First-principles data

| Crystal | Method | Remark | Energy of the surface-bond-breaking configuration relative to the lowest-energy intact configuration [eV] |
|---|---|---|---|
| supported Re_3 cluster on the θ-TaN(0001) surface with a complete NH layer in the next N positions | PBEsol | an idealized termination; the same calculation in r2SCAN+rVV10 missed its lab check; reactions weren't searched for, so a lower one may exist | -1.85 |